Li2AuCd (Fm-3m) by r2SCAN+D4 => density of states within about 0.4 eV of the Fermi level 0.281 states/eV per atom
WMoTe3S, sheet by GGA-PBEsol (remark: doubtful) => density of states within about 0.4 eV of the Fermi level 0.260 states/eV per atom
tetragonal BaPtSi$_3$ (I4mm, No. 107), strontium-for-barium substitution, site fraction 1/5 by LDA => density of states within about 0.4 eV of the Fermi level 0.324 states/eV per atom
TaWS3Te (P3m1), Cr substituting for W, 1 in 4 by rev-vdW-DF2 (remark: doubtful) => density of states within about 0.4 eV of the Fermi level 0.386 states/eV per atom
rhombohedral CoCuSi$_4$ (R-3m, No. 166) by PBE+rVV10L => density of states within about 0.4 eV of the Fermi level 0.298 states/eV per atom
θ-tantalum nitride by r2SCAN+D3(BJ)-ATM+SOC => density of states within about 0.4 eV of the Fermi level 0.033 states/eV per atom
WAu (Pm-3m) by AM05 => density of states within about 0.4 eV of the Fermi level 1.134 states/eV per atom, energy of mixing from Au and W in the Im-3m structure 800.5 meV/atom
Sc5N4P (R-3m), C substituting for N (site 1 of 2), 1 in 16 by r2SCAN+D3(BJ)-ATM => density of states within about 0.4 eV of the Fermi level 0.142 states/eV per atom
hexagonal NbW$_2$MoSe$_8$ (P-6m2, No. 187), bromine-for-selenium substitution (site 3 of 4), site fraction 1/24 by PBE+D3(BJ) => density of states within about 0.4 eV of the Fermi level 0.284 states/eV per atom
orthorhombic WRu (Amm2, No. 38) by revPBE (remark: doubtful: the average over energy may be far from the value at the Fermi level itself, and can even change the other way) => density of states within about 0.4 eV of the Fermi level 0.772 states/eV per atom
trigonal ordered HfTe$_{0.5}$Se$_{1.5}$ (P-3m1, No. 164) by r2SCAN+D3(BJ) (remark: doubtful: the average over energy may be far from the value at the Fermi level itself, and can even change the other way) => density of states within about 0.4 eV of the Fermi level 0.063 states/eV per atom
β-MgPd$_3$ (Pm-3m, No. 221), cerium-for-magnesium substitution, x_Ce = 11.1% by GGA-PBE (remark: doubtful: the average over energy may be far from the value at the Fermi level itself, and can even change the other way) => density of states within about 0.4 eV of the Fermi level 0.849 states/eV per atom
trigonal HfTaSe$_4$ (P-3m1, No. 164) by r2SCAN+rVV10 => density of states within about 0.4 eV of the Fermi level 0.320 states/eV per atom
TiTa2Ge2Si4 (C2) by GGA-PBEsol => density of states within about 0.4 eV of the Fermi level 0.287 states/eV per atom
NaCl-type lanthanum antimonide, neutral hydrogen interstitial defect, 32-site supercell by LDA => density of states within about 0.4 eV of the Fermi level 0.212 states/eV per atom
orthorhombic ordered Sn$_{0.5}$Si$_{1.5}$GeC (Pmm2, No. 25), bismuth-for-germanium substitution (2-fold site), +3% biaxial strain in the (001) plane (indexed on the ordered cell), 25% Bi doping by GGA-PBEsol => density of states within about 0.4 eV of the Fermi level 0.216 states/eV per atom
orthorhombic Si$_4$C$_3$Ge (Amm2, No. 38), neutral copper interstitial defect, 32-site supercell by r²SCAN => density of states within about 0.4 eV of the Fermi level 0.132 states/eV per atom
rhombohedral BAlSb$_2$ (R3m, No. 160), neutral antimony vacancy (next to 1 Al and 3 B), 28-site supercell by LDA => density of states within about 0.4 eV of the Fermi level 0.214 states/eV per atom
trigonal Ge$_4$Si$_3$C (P3m1, No. 156), tin-for-germanium substitution (site 3 of 4), site fraction 1/16 by GGA-PBEsol => density of states within about 0.4 eV of the Fermi level 0.138 states/eV per atom
TiTaSi4 (Amm2), neutral Si vacancy (site 2 of 4), 30-atom cell by GGA-PBEsol => density of states within about 0.4 eV of the Fermi level 0.324 states/eV per atom
rhombohedral ordered GaAs$_{0.5}$Sb$_{0.5}$ (R3m, No. 160), selenium-for-antimony substitution (site 2 of 2), site fraction 1/8 by r²SCAN => density of states within about 0.4 eV of the Fermi level 0.132 states/eV per atom
hexagonal NbSeTe (P-6m2, No. 187) by PBE+D3(BJ) (remark: doubtful) => density of states within about 0.4 eV of the Fermi level 0.809 states/eV per atom
hexagonal ordered NbW$_{0.5}$Mo$_{0.5}$S$_4$ (P-6m2, No. 187), bromine-for-sulfur substitution (site 1 of 4), site fraction 1/24 by GGA-PBE (remark: doubtful) => density of states within about 0.4 eV of the Fermi level 0.325 states/eV per atom
tetragonal BaZn$_2$P$_2$ (I4/mmm, No. 139), arsenic-for-phosphorus substitution, site fraction 1/10 by r²SCAN (remark: doubtful: the average over energy may be far from the value at the Fermi level itself, and can even change the other way) => density of states within about 0.4 eV of the Fermi level 0.043 states/eV per atom